DFT results

We ran revPBE+D3(BJ) on Mg1 O2 Zn1 (P6̄m2) and found that its lowest zone-center optical phonon frequency (negative if imaginary) is 191.3 cm-1. We ran DFT-PBE on Cs2 F1 I1 (R3̄m) (external pressure of 4.5 GPa) and found that its atomic volume is 33.8 Å³ per atom. When Co1 Fe5 Mn1 (Cm) (biaxially strained by +0.5% in the (100) plane) is calculated with SevenNet-l3i5 (machine-learned potential), the atomic volume is 11.5 Å³ per atom. When AgCu2In (P3m1) is calculated with MACE-MPA-0 (machine-learned potential) (remark: without LO-TO splitting), the top zone-centre optical mode is 206 cm-1. We ran DFT (r2SCAN) on CuSn4P3 (P-6m2) (at 1 GPa) and found that its atomic volume is 21.4 Å³ per atom. We ran PBE+D3(BJ) on Al2B4N5As (Amm2) and found that its calculated smallest direct gap is 0.832 eV. We ran rev-vdW-DF2 on Al1 B2 Ga1 N4 (P3m1) (remark: doubtful: the gap is so narrow that the bands may be crossed or inverted) and found that its calculated smallest direct gap is 0.783 eV. We ran DFT-PBE on Al1 As1 In1 P1 (P3m1) ([112̄0] axis strained by +4.5%, remaining dimensions unchanged) and found that its mean NN distance is 2.520 Å, its d_min(Al–first shell) is 2.486 Å and its maximum first-shell Al–neighbour separation r_max is 2.537 Å. When Al1 In1 O7 Zn4 (P6₃/mmc) is calculated with SevenNet-l3i5 (machine-learned potential), the formation energy from the elements is -1.76 eV per atom. When B2 N1 P1 (R3m) (biaxially strained by +0.75% in the (0001) plane) is calculated with PET-OMAD-S (machine-learned potential) (remark: without LO-TO splitting), the top zone-centre optical mode is 992 cm-1. When Mo1 S2 Se2 W1 (P6̄m2) is calculated with PBE+D3(BJ), the reciprocal of the direction-averaged inverse hole effective mass is 0.760 m_0. When As1 Ge1 N1 Pb1 (P3m1) is calculated with PET-OMat-S (machine-learned potential) (remark: without LO-TO splitting), the top zone-centre optical mode is 494 cm-1. When F3 K1 Zn1 (Pm3̄m) (constrained to the KCdF₃ lattice) is calculated with HSE06@PBE, the calculated band gap is 5.42 eV. When Ge1 O6 Si2 (C2) ((100)-plane biaxial strain: +1.5%, cell clamped out of plane) is calculated with DFT-PBE (remark: doubtful), the maximum first-shell O–neighbour separation r_max is 1.770 Å. When Fe2Pt3Co3 (P4mm) is calculated with DFT-PBE (remark: doubtful: it includes the strain energy of another functional's geometry), the formation energy from the elements is -0.11 eV per atom. We ran rSCAN on Ir1 Na2 O3 (C2/m) (remark: doubtful: it includes the strain energy of another functional's geometry) and found that its formation energy from the elements is -1.41 eV per atom. We ran DFT-PBEsol on Al1 Ti1 (P6̄m2) and found that its density of states within about 0.2 eV of the Fermi energy is 1.245 states/eV per atom and its ⟨vF⟩ is 2.949 10⁵ m/s. We ran PBEsol+U on TaSbO5 (Amm2) and found that its electron effective mass m* is 0.49 m_0. When Cu1 Ni3 Sn2 (P6̄m2) is calculated with DFT (r2SCAN), the atomic volume is 13.9 Å³ per atom. We ran AM05 on ScY2AlO6 (R3) and found that its calculated band gap is 4.57 eV. We ran DFT-PBEsol on FeCo5 (P2/m) (+1.2% shear strain between [010] and [001]) and found that its total magnetic moment per atom is 1.74 Bohr magnetons per atom. We ran rev-vdW-DF2 on C2 Hf1 Si1 (R3m) (biaxially strained by -1% in the (0001) plane) and found that its ΔE vs. the undeformed cell is 2.765 meV atom⁻¹ and its mean in-plane stress (negative in compression) is -3.412 GPa. When TiNb2TaC4 (P2/m) (+3.6% uniaxial strain along [010]) is calculated with DFT-PBEsol, the lowest zone-center optical phonon frequency (negative if imaginary) is 124.2 cm-1. We ran DFT-PBEsol on anatase-type SnO2 (I41/amd) and found that its lowest zone-center optical phonon frequency (negative if imaginary) is 142.7 cm-1, its average high-frequency dielectric constant is 4.183 and its n_avg (long-wavelength limit, mean over directions) is 2.045. Measurements on SnO2 (rutile, P42/mnm) find an electronic permittivity of 4. Measurements on SnO2 (tetragonal, P42/mnm) find a refractive index of 1.997 (293 K).